Compound & Space group & System & Theory & Remark & ²⁹Si a_iso [MHz] & Axial component b of the ²⁹Si hyperfine tensor (A∥ = a + 2b) [MHz] \\
\hline
diamond cubic Si & Fd-3m & S_Si–O_i, charge +1, spin 1/2, about C1 symmetry, nucleus: Si with 3 Si at 2.31 to 2.32 Å, with the most spin & r2SCAN on HSE06 geometries & the isotropic part lacks core polarization & -207 & -51.7 \\
4H-CSi & - & As_Si–V_Si, 4H polytype, charge -1, spin 1, on the quasi-cubic site of Si and the quasi-cubic site of Si, about C1 symmetry, nucleus: Si with 4 C at 1.83 to 1.90 Å, 1.83 Å from the atom with the most spin, the lower in isotropic coupling's size of 2 such & r2SCAN on HSE06 geometries & the isotropic part lacks core polarization & 15.9 & 0.21 \\